r2SCAN+rVV10 predicts that the (110) surface plane of Heusler Co2MnSb in Fm-3m (8.4 Å film) has a WF of 4.47 eV.
MACE-MPA-0+D3(BJ) (machine-learned potential) predicts that O substituting for N (next to 6 Y) in rhombohedral AlY3N4 in R-3m (1 in 16) has an energy of substitution of -3.52 eV.
PBE+D3(BJ) gives a neutral O interstitial in cubic perovskite CsCaF3 in Pm-3m (35-atom cell, from the pure elements) (remark: doubtful: it includes the strain energy of another functional's geometry) a formation energy of 2.58 eV.
DFT (LDA) predicts that the (010) surface plane of orthorhombic TiHf2CN2 in Imm2 (4.5 Å film) has an electronic density of states near the Fermi level (within about 0.2 eV) of 0.398 states/eV per atom.